First-principles data

According to MS-PBEl, Ta2WB6 (space group R-3m) (-2% uniaxial strain along [11-20]) has a near-Fermi-level density of states (DOS, window half-width ≈ 0.2 eV) of 0.340 states/eV per atom, a total energy per atom referenced to zero strain of 6.034 meV atom⁻¹ and an axial stress under uniaxial loading (tensile positive) of -10.68 GPa. According to DFT-PBEsol, MoPt4 (space group R-3m) has a near-Fermi-level density of states (DOS, window half-width ≈ 0.2 eV) of 1.011 states/eV per atom, an isotropic shear modulus μ (Hill approximation) of 83.75 GPa, an isotropic Young's modulus in the Voigt–Reuss–Hill (VRH) scheme of 228.9 GPa, an elastic modulus C11 of 421.2 GPa, an elastic modulus C12 of 260.1 GPa and an elastic modulus C13 of 185.2 GPa. According to DFT-PBEsol, NiMo5 (space group Cmmm) has a mean atomic volume of 14.7 Å³ per atom. At the MS0 level, Sc3SnN2 (space group P63/mmc) (at 6 GPa) shows a mean atomic volume of 14.5 Å³ per atom. According to DD-r²SCANH, CH4N2Se (space group P-421m) has a theoretical minimum direct band gap of 6.494 eV. At the DFT-PBEsol level, Mn5CuGe2 (space group Amm2) (-3% uniaxial strain along [010], other dimensions held) shows a near-Fermi-level density of states (DOS, window half-width ≈ 0.2 eV) of 0.879 states/eV per atom, a spin polarization near E_F of 31.82 %, a maximum local spin moment of 1.843 μ_B, a total energy per atom referenced to zero strain of 10.83 meV atom⁻¹ and an axial stress under uniaxial loading (tensile positive) of -9.955 GPa. According to PET-OMat-S (machine-learned potential), RhCuPt3 (space group I4mm) has a ΔE_f of 0.01 eV atom⁻¹. At the PET-MAD-S 1.6 (machine-learned potential) level, Ag2CdGeS4 (space group I-42m) shows a ΔE_f of -0.46 eV atom⁻¹.